First-principles data

At the r2SCAN level, a cubic LaCr2Al20(110) slab (Fd-3m) (top layer a half layer of CrAl, then 2 Al) shows a WF of 4.27 eV. According to r2SCAN, an orthorhombic RuSbAs(011) slab (Pmn2_1) (top layer As, then As and Ru) has a WF of 4.64 eV. At the r2SCAN level, a hexagonal Nb2NiAl3(10-10) slab (P6_3/mmc) (top layer Nb2Al, then 2 Al) shows a WF of 4.11 eV. According to r2SCAN, the (100) surface of FeSi64 (P-43m) (ending in 8 Si over FeSi8) has a WF of 4.76 eV. According to r2SCAN, a tetragonal MgAu5Ga(001) slab (P4/mmm) (top layer 2 Au, then MgAu) has a WF of 4.68 eV. At the r2SCAN level, a rhombohedral MgB(10-11) slab (R-3m) (top layer Mg, then Mg) shows a WF of 3.33 eV. According to r2SCAN, a tetragonal MnPd6In(100) slab (P4/mmm) (top layer 4 Pd, then MnPd2In) has a WF of 4.87 eV. At the r2SCAN level, a cubic GdMg3(111) slab (Fm-3m) (top layer Mg, then Mg and Mg) shows a WF of 3.24 eV. At the r2SCAN level, the (0001) surface of Sc2In (P63/mmc) (ending in Sc over ScIn) shows a WF of 2.69 eV. According to r2SCAN, a cubic Laves phase TaCo2(110) slab (top layer a half layer of Co, then TaCo) has a WF of 4.34 eV. According to r2SCAN, the (001) surface of V2CrGe (P42/mmc) (ending in Cr over V2Ge) has a WF of 3.74 eV. At the r2SCAN level, a cubic V6SiSb(110) slab (Pm-3) (top layer V, then 2 V) shows a WF of 3.82 eV. According to r2SCAN, a cubic LuNi2O4(111) slab (Fd-3m) (top layer a half layer of O, then Lu) has a WF of 5.17 eV. According to r2SCAN, a cubic AgCr2S4(110) slab (Fd-3m) (top layer S, then Cr) has a WF of 6.10 eV. According to r2SCAN, a tetragonal ErCoGa5(100) slab (P4/mmm) (top layer a half layer of Ga, then ErCoGa2) has a WF of 4.43 eV. According to r2SCAN, a B2 ScCd(100) slab (Pm-3m) (top layer Sc, then Cd) has a WF of 3.17 eV. According to r2SCAN, a hcp gold(10-10) slab (top layer Au, then Au) has a WF of 5.17 eV. As measured, Au (Fm-3m) has a work function of 5.1 eV (approximate value). At the r2SCAN level, a tetragonal Zn3Al5(001) slab (P4/mmm) (top layer Zn, then Al) shows a WF of 4.45 eV. At the r2SCAN level, a D1a WNi4(101) slab (top layer Ni, then Ni and W) shows a WF of 4.74 eV. At the r2SCAN level, a tetragonal LaPt2In7(101) slab (I4/mmm) (top layer In, then Pt) shows a WF of 3.92 eV. At the r2SCAN level, a monoclinic La3SnO3(001) slab (C2/m) (top layer La, then O) shows a WF of 3.02 eV. At the r2SCAN level, a trigonal HfCu2P2(0001) slab (P-3m1) (top layer Cu, then P) shows a WF of 4.40 eV. At the r2SCAN level, a hexagonal CaAgAs(11-20) slab (P-62m) (top layer a half layer of Ca, then Ca) shows a WF of 2.73 eV. According to r2SCAN, the (001) surface of HfZr2N (Cmc21) (ending in half a plane of N over HfZr) has a WF of 4.25 eV. According to r2SCAN, a hexagonal Zr2V3Ru(0001) slab (P6_3/mmc) (top layer a half layer of Ru, then Zr) has a WF of 3.26 eV. At the r2SCAN level, the (110) surface of CrB-type ScSi (Cmcm) (ending in Sc over Si) shows a WF of 2.31 eV. At the r2SCAN level, the (101) surface of SrAg2 (Imma) (ending in 2 Ag over Sr) shows a WF of 3.88 eV. According to r2SCAN, a rhombohedral Pd3CuAl4(11-20) slab (R3) (top layer Al, then Al and PdAl) has a WF of 4.14 eV. At the r2SCAN level, the (110) surface of CaNi2Al8 (Pbam) (ending in Al over Al (out of 3 Al) and Al) shows a WF of 4.12 eV. According to r2SCAN, the (101) surface of CaAuZnSi2 (I-4m2) (ending in half a plane of Ca over Zn) has a WF of 3.00 eV. At the r2SCAN level, a tetragonal NiPt(101) slab (I4_1/amd) (top layer Ni, then Pt) shows a WF of 4.71 eV. At the r2SCAN level, an orthorhombic La4PdAu3(001) slab (Pmm2) (top layer La, then Au and Au) shows a WF of 2.73 eV.